Calculated properties

With r2SCAN+rVV10, we obtain for Ba1 Cu1 Pa1 Se4 (P2$_1$/m, monoclinic) a mean energy of the filled protactinium 5f states measured from the valence band edge of -1.71 eV, a number of electrons in occupied 4p states per Se atom of 4.7 and a mean energy of the filled selenium 4p states measured from the valence band edge of -3.00 eV.
With r2SCAN+rVV10, we obtain for BaTbAgTe3 (Cmcm) a mean energy of the filled tellurium 5s states measured from the valence band edge of -10.81 eV, a number of electrons in occupied 5p states per Te atom of 4.9 and a mean energy of the filled tellurium 5p states measured from the valence band edge of -2.29 eV.
Calculations on Ga1 Se3 V1 (Pnma, orthorhombic) with r2SCAN yield a mean energy of the filled selenium 4p states measured from the valence band edge of -2.73 eV.
With r2SCAN+rVV10, we obtain for Ba1 Sn1 Te3 (C2/m, monoclinic) a mean energy of the filled tellurium 5s states measured from the valence band edge of -10.44 eV, a number of electrons in occupied 5p states per Te atom of 4.7 and a mean energy of the filled tellurium 5p states measured from the valence band edge of -1.80 eV.
Calculations on TlCuMnTe2 (I-4m2) with r2SCAN+rVV10 yield a mean energy of the filled manganese 3d states measured from the valence band edge of -3.08 eV, a number of electrons in occupied 5s states per Te atom of 1.8, a mean energy of the filled tellurium 5s states measured from the valence band edge of -11.49 eV, a number of electrons in occupied 5p states per Te atom of 4.7 and a mean energy of the filled tellurium 5p states measured from the valence band edge of -2.94 eV.
With r2SCAN+rVV10, we obtain for Lu1 Rb1 S1 Te2 Zn1 (Cmcm, orthorhombic) a mean energy of the filled sulfur 3p states measured from the valence band edge of -3.16 eV.
Calculations on Br4 I2 K2 U1 (C2/m, monoclinic) with r2SCAN+U yield a mean energy of the filled iodine 5p states measured from the valence band edge of -1.08 eV, a number of electrons in occupied 4p states per Br atom of 5.4 and a mean energy of the filled bromine 4p states measured from the valence band edge of -1.98 eV.
With r2SCAN+rVV10, we obtain for RbNaIn2Br8 (I-4m2) a mean energy of the filled bromine 4p states measured from the valence band edge of -0.85 eV.
With r2SCAN+rVV10, we obtain for Cl6 Cs1 In1 Tl2 (R-3, rhombohedral) a mean energy of the filled indium 5s states measured from the valence band edge of -6.25 eV, a number of electrons in occupied 5p states per In atom of 1.4, a number of electrons in occupied 3p states per Cl atom of 5.5 and a mean energy of the filled chlorine 3p states measured from the valence band edge of -1.46 eV.
Calculations on As1 Ba2 Sb1 Sn1 (P2$_1$/m, monoclinic) with r2SCAN+rVV10 yield a mean energy of the filled arsenic 4p states measured from the valence band edge of -1.83 eV.
With r2SCAN+rVV10, we obtain for Br8 Ga2 In1 Rb1 (P-3, trigonal) a mean energy of the filled gallium 4s states measured from the valence band edge of -7.86 eV, a number of electrons in occupied 4p states per Ga atom of 1.6, a number of electrons in occupied 4p states per Br atom of 5.3 and a mean energy of the filled bromine 4p states measured from the valence band edge of -2.22 eV.
Calculations on Cu2 S2 Se1 Zr1 (C2/m, monoclinic) with r2SCAN yield a mean energy of the filled sulfur 3p states measured from the valence band edge of -3.59 eV.